rhombohedral AlRh3Ca2 (R-3m, no. 166), indium-on-aluminum substitution, 1/4 substitution / r²SCAN / N(E) within ~0.4 eV of EF: 0.607 states/eV per atom
antiperovskite Co3MgC, indium-on-magnesium substitution, x_In = 12.5% / PBEsol / N(E) within ~0.4 eV of EF: 0.898 states/eV per atom / spin polarization around the Fermi energy: -23.93 % / net spin magnetisation per cell: 7.032 μB / maximum site-projected spin moment: 0.341 μB
monoclinic Ir2CoMn3Si6 (C2/m, no. 12) / r²SCAN / N(E) within ~0.4 eV of EF: 0.255 states/eV per atom / G_Hill: 90.50 GPa / polycrystalline Young's modulus (Hill): 243.6 GPa / alloy formation enthalpy from the P4/mmm parent compounds MnCoSi2 and MnIrSi2: 12.71 meV/atom / ν (Hill average): 0.346 / polycrystalline longitudinal sound velocity: 6.375 km s⁻¹
ZrTe3 (P21/m) / rVV10 / N(E) within ~0.4 eV of EF: 0.337 states/eV per atom
hexagonal Pd3Zr3Mg2 (P63/mcm, no. 193), neutral zirconium antisite on the magnesium site, 32-atom supercell / r²SCAN / N(E) within ~0.4 eV of EF: 0.804 states/eV per atom
tetragonal SnIr2U2 (P4/mbm, no. 127), indium-on-tin substitution, x_In = 16.7% / PBEsol / N(E) within ~0.4 eV of EF: 2.122 states/eV per atom / spin polarization around the Fermi energy: 42.80 % / net spin magnetisation per cell: 10.12 μB / maximum site-projected spin moment: 0.838 μB
tetragonal Ni4SrSbAs2 (P4/mmm, no. 123) / r2SCAN+rVV10 / N(E) within ~0.4 eV of EF: 0.733 states/eV per atom
tetragonal In2Ni6N (P4/mmm, no. 123), neutral nitrogen self-interstitial, 36-atom supercell / HSE06 / N(E) within ~0.4 eV of EF: 0.348 states/eV per atom